{"compound": "ring opening of adsorbed cyclo[CCCHCHCH] to CCHCHCHC* on Rh(100)", "method": "rev-vdW-DF2", "C-C distance in the transition state (breaking bond) [Å]": 2.07, "magnitude of the transition state's imaginary frequency (rigid slab) [cm-1]": 461, "net Bader charge on the adsorbate in the transition state [e]": -0.40, "zero-point correction to the forward barrier [eV]": -0.08}
{"compound": "hydrogen-passivated Si(100)-2×1 surface with a single H on every dimer atom", "system": "surface Si atom (bonded to H and 2 Si, and to O of the adsorbate; level with the adsorbate-free surface's top heavy atom) beside reacted MoOCl4 (split into Cl4Mo (on H) and O (on Si)), surface coverage 0.85 nm⁻²", "method": "r²SCAN+rVV10", "remark": "other products may be lower", "bond length Si-H [Å]": 1.52, "bond length Si-Si [Å]": 2.34, "bond length Si-O (to the adsorbate) [Å]": 1.64}